[a learned potential] Mg17.6Si15.6Ta5.9O56.1N4.9 glass: ρ = 3.785 g/cm³, number density (ρN) = 78.784 atoms/nm³, average cation coordination number = 4.618
[r2SCAN+rVV10] Si29.7Ge3.7O66.7 glass (remark: a learned potential made the glass): ρ = 2.391 g/cm³, Young modulus = 65.360 GPa, average cation coordination number = 4.005, average bond length = 1.635 Å, ΔEf = -2.828 eV per atom
[r2SCAN+rVV10] Al30.3Si6.1Ti1.9O61.6 glass (remark: a learned potential made the glass): ρ = 3.089 g/cm³, Young modulus = 136.675 GPa, average cation coordination number = 4.539, average bond length = 1.790 Å, ΔEf = -3.171 eV per atom
[a learned potential] Si14.1Al11.4Ta9O60.9N4.6 glass: ρ = 3.876 g/cm³, number density (ρN) = 69.328 atoms/nm³, average cation coordination number = 4.353
[r2SCAN+rVV10] B21.9Ge6.8Si6.8Zn2.3O62.3 glass (remark: a learned potential made the glass; the cells have voids): ρ = 2.45 g/cm³
[r2SCAN+rVV10] amorphous Sn45Ga37In18 oxide (remark: a learned potential made the glass): ρ = 6.196 g/cm³, Young modulus = 117.658 GPa, average cation coordination number = 5.362, average bond length = 2.027 Å, ΔEf = -1.839 eV per atom
[r2SCAN+rVV10] La16.6Si13.7Al12.4O30.4N26.9 glass (remark: a learned potential made the glass): ρ = 4.660 g/cm³, Young modulus = 110.241 GPa, average cation coordination number = 5.123, average bond length = 2.180 Å, ΔEf = -2.434 eV per atom
[r2SCAN+rVV10] amorphous Si69P16B15 oxide (remark: a learned potential made the glass; the cells have voids): ρ = 2.19 g/cm³
[r2SCAN+rVV10] Si22.8Al9.3P2.4O65.5 glass (remark: a learned potential made the glass): ρ = 2.307 g/cm³, Young modulus = 68.892 GPa, average cation coordination number = 4.019, average bond length = 1.649 Å, ΔEf = -2.943 eV per atom
[r2SCAN+rVV10] Ti22.5Pb6.6Nb5.5O65.4 glass (remark: a learned potential made the glass): ρ = 5.143 g/cm³, Young modulus = 90.384 GPa, average cation coordination number = 5.793, average bond length = 2.084 Å, ΔEf = -2.970 eV per atom
[r2SCAN+rVV10] Zr22Sr19.5O48.6N9.9 glass (remark: a learned potential made the glass): ρ = 4.79 g/cm³
[a learned potential] Si22.5Y16.3O44.7N16.5 glass: ρ = 3.850 g/cm³, number density (ρN) = 76.570 atoms/nm³, average cation coordination number = 5.103